CaBi2TiO6 in R3 by r2SCAN -> volume 14 A^3/atom
NaGeCl3 in P21/c by r2SCAN+rVV10 -> volume 27 A^3/atom
Cs2NaAsCl6 in Fm-3m by r2SCAN+rVV10 -> volume 28 A^3/atom
Pd6Sr3Sb5 in Pmmn by r2SCAN -> volume 23 A^3/atom